DFT results

Crystal	System	Theory	Remark	E_ads of the molecule (negative = bound) [eV]
non-crystalline TiO2 with 4.1 surface OH groups per square nanometer	(1-ethyl-1,4-cyclohexadiene)(ethylbenzene)ruthenium adsorbed, A = 1.46 nm² per cell	r2SCAN+rVV10	not checked against measurements; crowded by its periodic images; one patch of a glass that a learned potential made	-1.42
Ru (0001), bare	trichloro(cyclopentadienyl)hafnium adsorbed, A = 1.01 nm² per cell	rev-vdW-DF2//r2SCAN+rVV10	this method missed its lab check on desorption; the adsorbed molecule has a nearly broken bond	-3.04
W (110), bare	tetrakis(ethylmethylamido)hafnium adsorbed on a full inhibitor layer of acetylacetone (enol) (bound by Hacac → C5H7O2* + ½ H2; 2.7 per nm²), less one molecule per cell,, A = 1.48 nm² per cell	rev-vdW-DF2//r2SCAN+rVV10	not checked against measurements	-0.91
amorphous Si3N4 with 4.3 NH2 and 4.3 NH per nm²	tricarbonyl(trimethylenemethane)ruthenium adsorbed on a full inhibitor layer of hexafluoroacetylacetone (enol) (bound by Hhfac + NH2* → C5HO2F6* + NH3; 1.7 per nm²), less one molecule per cell,, 1.16 nm² cell	r2SCAN+rVV10	not checked against measurements; one patch of a glass that a learned potential made; the slab has a lower form	-0.78
non-crystalline SiO2 with 4.1 surface OH groups per square nanometer	trimethylindium adsorbed on a full inhibitor layer of (dimethylamino)trimethylsilane (bound by SiMe3(NMe2) + H* → SiC3H9* + C2H7N; 2.8 per nm²), less one molecule per cell,, A = 1.45 nm² per cell	HSE06-D3(BJ)//r2SCAN+rVV10	not checked against measurements; one patch of a glass that a learned potential made; the slab has a lower form	-0.71
bare (100) face of TiN	(1-ethyl-1,4-cyclohexadiene)(ethylbenzene)ruthenium adsorbed on a full inhibitor layer of butanal (bound by butanal → C4H7O* + ½ H2; 5.6 per nm²), less one molecule per cell,, A = 1.78 nm² per cell	r2SCAN+rVV10	not checked against measurements	-0.76
Mo (110), bare	MoOCl4 adsorbed on a full inhibitor layer of acetylacetone (enol) (bound by Hacac → C5H7O2* + ½ H2; 3.3 per nm²), A = 1.54 nm² per cell	optB88-vdW//r2SCAN+rVV10	not checked against measurements; the adsorbed precursor is ionized, so this holds only at about one per cell	-1.93
non-crystalline Al2O3 with 7.2 surface OH groups per square nanometer	MoO2Cl2 adsorbed on a full inhibitor layer of hexafluoroacetylacetone (enol) (bound by Hhfac + OH* → C5HO2F6* + H2O; 2.7 per nm²), A = 1.11 nm² per cell	rev-vdW-DF2//r2SCAN+rVV10	not checked against measurements; one patch of a glass that a learned potential made; the slab has a lower form	-0.36
non-crystalline HfO2 with 6.7 surface OH groups per square nanometer	(cyclopentadienyl)tris(dimethylamido)hafnium adsorbed on a full inhibitor layer of trimethoxy(propyl)silane (bound by Si(nPr)(OMe)3 + H* → SiC5H13O2* + CH4O; 2.5 per nm²), less one molecule per cell,, A = 1.19 nm² per cell	rev-vdW-DF2//r2SCAN+rVV10	not checked against measurements; one patch of a glass that a learned potential made	-0.92
Si(100)-(2×1):H with one H per dimer atom	SiHCl3 adsorbed, A = 1.18 nm² per cell	ωB97M-V//r2SCAN+rVV10	not checked against measurements	-0.38
AlN(0001) with 3/4 ML NH2 and 1/4 ML NH3 on the top-layer Al atoms	(dimethylamino)trimethylsilane adsorbed, A = 1.00 nm² per cell	HSE06-D3(BJ)//r2SCAN+rVV10	not checked against measurements; the polar slab has an unscreened field	-0.64
Cu(100), with half a layer of Cl in fourfold hollows (c(2×2))	(dimethylamino)trimethylsilane adsorbed, A = 1.01 nm² per cell	optB88-vdW//r2SCAN+rVV10	not checked against measurements	-0.76
native cobalt oxide, modelled as wurtzite CoO(0001) with 5.7 bridging OH/nm²	acetic acid adsorbed, A = 1.40 nm² per cell	r2SCAN+rVV10	not checked against measurements	-0.83
Pt (111), bare	MoO2Cl2 adsorbed on a full inhibitor layer of bis(dimethylamino)dimethylsilane (bound by SiMe2(NMe2)2 → SiC6H17N2* + ½ H2; 1.2 per nm²), A = 1.67 nm² per cell	optB88-vdW//r2SCAN+rVV10	not checked against measurements	-1.38